Computed values

[HSE06 (relaxed in HSE06)] substitutional H on an O site in amorphous indium tin oxide (In/Sn = 9/1) (remark: a learned potential made the glass; not checked against measurements; leaves out levels buried in the valence band; some of its traps are shallow in r2SCAN, and may ionise in a larger cell): standard deviation over sites of the filled Kohn-Sham defect level (charge -1) = 0.22 eV
[HISS] O-vacancy defect in a-Al-Sn-Zn-O of metal composition Al:Sn:Zn = 1:2:4 (atomic) (remark: a learned potential made the glass; leaves out levels buried in the valence band): standard deviation over sites of the filled Kohn-Sham defect level (charge 0) = 0.31 eV
[DD-PBE0] O vacancy in amorphous In-Ga-Sn-Zn oxide (In:Ga:Sn:Zn = 2:1:1:2) (remark: a learned potential made the glass; leaves out levels buried in the valence band; some of its traps are shallow in r2SCAN, and may ionise in a larger cell): standard deviation over sites of the filled Kohn-Sham defect level (charge 0) = 0.33 eV